Calculated properties

When a Bᵢ⁰ center in AlAs₂B₇P₆ in P3m1, No. 156 (48 atoms per supercell) is calculated with HSE06, the near-Fermi-level density of states (DOS, window half-width ≈ 0.4 eV) is 0.083 states/eV per atom. When CrRh₂ (010) in Cmcm, No. 63 (13.7-Å-thick slab) is calculated with HSE06, the calculated electronic band gap is 0.00 eV. We ran MACE-MPA-0 (machine-learned potential) on Ba₂CaFeO₆ in Fm-3m, No. 225 and found that its lowest Γ-point phonon frequency excluding acoustic modes (imaginary reported as negative) is 83.69 cm-1. We ran r2SCAN on a neutral Pd vacancy in Ba4PtPd2 in I-42d (28-atom cell) and found that its average displacement of first-nearest-neighbor atoms away from the defect site is 0.077 Å and its largest displacement magnitude among host-lattice atoms is 0.120 Å. We ran r2SCAN on the (11-20) surface of CoPdNi5 in R3m (5.0 Å film) and found that its net magnetization is 0.90 μ_B/atom. We ran PBEsol on Li substituting for Cd in chalcopyrite CdSnAs2 in I-42d (1 in 8) and found that its calculated E_gap (HOMO-LUMO) is 0.000 eV. When the (10-10) surface of CaMg3 in P63/mmc (11.7 Å film) is calculated with r2SCAN, the mean NN distance is 3.197 Å, the height difference between the highest and lowest nuclei in the film is 10.11 Å and the min. internuclear distance is 3.096 Å. When a W_{Co} center in L21 AlCo₂Fe (1 of 16 replaced) is calculated with MACE-MPA-0 (machine-learned potential), the energy of substitution is 1.85 eV.